bare Ru(0001) surface, reaction [C4H7O2]* + Hf(NMe2)4 → NMe2* + [C4H7O2]Hf(NMe2)3* (Hf(NMe2)4 = tetrakis(dimethylamido)hafnium) at a full inhibitor layer of butanoic acid (bound by nPrCOOH → C4H7O2* + ½ H2; 6.3 per nm²), less one molecule per cell,, A = 1.57 nm² per cell | r²SCAN+rVV10 (remark: not checked against measurements; from a constrained structure, not a true saddle) | transition-state energy relative to the separated reactants: 5.13 eV | activation barrier relative to the adsorbed state: 5.73 eV
non-crystalline HfO2 with 6.7 surface OH groups per square nanometer, reaction O-H* + WCl5 → O-WCl4* + HCl, A = 1.19 nm² per cell | ωB97M-V//r²SCAN+rVV10 (remark: r2SCAN+rVV10 missed its lab check on barriers; a higher saddle may lie on the way; one patch of a glass that a learned potential made; other bonds change too; the saddle may be that of another motion) | transition-state energy relative to the separated reactants: -2.28 eV
amorphous SiO2 with 4.1 OH per nm², reaction O-H* + HfCp(OMe)3 → O-Hf(C5H5)(OMe)2* + MeOH (HfCp(OMe)3 = (cyclopentadienyl)trimethoxohafnium) at a full inhibitor layer of bis(dimethylamino)dimethylsilane (bound by SiMe2(NMe2)2 + H* → SiC4H12N* + C2H7N; 2.1 per nm²), 1.45 nm² cell | r²SCAN+rVV10 (remark: not checked against measurements; one patch of a glass that a learned potential made; the slab has a lower form) | transition-state energy relative to the separated reactants: -0.15 eV | activation barrier relative to the adsorbed state: 0.61 eV | increase in TS energy caused by the inhibitor, relative to the uninhibited surface, each at its best site: 0.99 eV | energy of the adsorbed products relative to the separated reactants: -0.66 eV | ΔE_rxn (separated reactants → separated products): -0.18 eV
amorphous Al2O3 with 7.2 OH per nm², reaction [C2H3O2]* + MoOF4 → F* + [C2H3O2]MoOF3* at a full inhibitor layer of acetic acid (bound by AcOH + OH* → C2H3O2* + H2O; 5.4 per nm²), less one molecule per cell,, 1.11 nm² cell | HSE06-D3(BJ)//r²SCAN+rVV10 (remark: not checked against measurements; an unconfirmed saddle; one patch of a glass that a learned potential made; the reference layer relaxed to a lower form; the slab has a lower form) | transition-state energy relative to the separated reactants: -0.19 eV | activation barrier relative to the adsorbed state: 0.85 eV
bare Mo(110) surface, reaction Mo(NtBu)2(NMe2)2 → Mo(NtBu)(NMe2)2* + NtBu* (Mo(NtBu)2(NMe2)2 = bis(tert-butylimido)bis(dimethylamido)molybdenum) at a full inhibitor layer of butanal (bound by butanal → C4H7O* + ½ H2; 5.9 per nm²), A = 1.54 nm² per cell | optB88-vdW//r²SCAN+rVV10 (remark: not checked against measurements; a structure isn't fully relaxed; a surface atom is drawn up, over an unknown barrier; from a constrained structure, not a true saddle; its electronic state is in doubt; the inhibitors move aside, over an unknown barrier) | transition-state energy relative to the separated reactants: 5.03 eV | activation barrier relative to the adsorbed state: 5.97 eV | increase in TS energy caused by the inhibitor, relative to the uninhibited surface, each at its best site: 9.26 eV
bare W(110) surface, reaction HfCl4 → HfCl3* + Cl* at a full inhibitor layer of 1-hexene (bound by BuCHCH2 → C6H11* + ½ H2; 3.4 per nm²), less one molecule per cell,, A = 1.48 nm² per cell | r²SCAN+rVV10 (remark: not checked against measurements; the inhibitors move aside, over an unknown barrier; the top may be a constrained point on the way into the layer) | transition-state energy relative to the separated reactants: -0.55 eV | increase in TS energy caused by the inhibitor, relative to the uninhibited surface, each at its best site: 2.47 eV
amorphous Si3N4 with 4.3 NH2 and 4.3 NH per nm², reaction [C5HF6O2]* + HfCp(NMe2)3 → NMe2* + [C5HF6O2]Hf(C5H5)(NMe2)2 (HfCp(NMe2)3 = (cyclopentadienyl)tris(dimethylamido)hafnium) at a full inhibitor layer of hexafluoroacetylacetone (enol) (bound by Hhfac + NH2* → C5HO2F6* + NH3; 1.7 per nm²), 1.16 nm² cell | HSE06-D3(BJ)//r²SCAN+rVV10 (remark: not checked against measurements; a higher saddle may lie on the way; its edge-sharing tetrahedra may be unusually reactive; one patch of a glass that a learned potential made; the slab has a lower form) | transition-state energy relative to the separated reactants: 2.77 eV | activation barrier relative to the adsorbed state: 3.37 eV
bare Cu(111) surface, reaction HfCp(NMe2)3 → C11H22HfN3* + H* (by C-H scission; HfCp(NMe2)3 = (cyclopentadienyl)tris(dimethylamido)hafnium) at a full inhibitor layer of iodoethane (bound by EtI → C2H5* + I*; 2.7 per nm²), A = 1.48 nm² per cell | optB88-vdW//r²SCAN+rVV10 (remark: not checked against measurements; an unconfirmed saddle; the inhibitors move aside, over an unknown barrier) | transition-state energy relative to the separated reactants: -0.06 eV | activation barrier relative to the adsorbed state: 0.90 eV | increase in TS energy caused by the inhibitor, relative to the uninhibited surface, each at its best site: 0.48 eV
TiN (100), bare, reaction [C4H9O3P]H* + Hf(NMe2)4 → [C4H9O3P]Hf(NMe2)3* + HNMe2 (Hf(NMe2)4 = tetrakis(dimethylamido)hafnium) at a full inhibitor layer of butylphosphonic acid (bound by BuPO3H2 → PC4H10O3* + ½ H2; 5.6 per nm²), A = 1.78 nm² per cell | optB88-vdW//r²SCAN+rVV10 (remark: not checked against measurements; from a constrained structure, not a true saddle) | transition-state energy relative to the separated reactants: 6.21 eV